Simulation summary

[r²SCAN+rVV10] α-cristobalite SiO2(101) with 4.9 single silanols per nm², reaction Si-O-H* + SiH3(NiPr2) → Si-O-SiH3* + HNiPr2 (next cycle's ligand exchange; following O-H* + SiCl4 → O-SiCl3* + HCl and then O-SiCl3* + H2O → O-SiCl2(OH)* + HCl and then O-SiCl2(OH)* + H2O → O-SiCl(OH)2* + HCl and then O-SiCl(OH)2* + H2O → O-Si(OH)3* + HCl; the grafted Si is bonded to one O of the surface), 1.63 nm² cell: length of the newly formed Si–O bond in the product = 1.64 Å, length of the newly formed H–O bond in the product = 0.96 Å
[r²SCAN+rVV10] NH2/NH-terminated β-Si3N4(0001) (6.0 NH2/nm², 6.0 NH/nm²), etch step (*N)2(*NH)Si(OH) + H2O(g) + H2O(g) → (*N)(*NH)Si(OH)2 + *NH + H2O(g) (H2O breaking the Si-N back bond (to *N), with a second H2O as the proton's relay), lateral cell size: 1.50 nm²: length of the newly formed Si–O bond in the product = 1.63 Å, length of the newly formed N–H bond in the product = 1.01 Å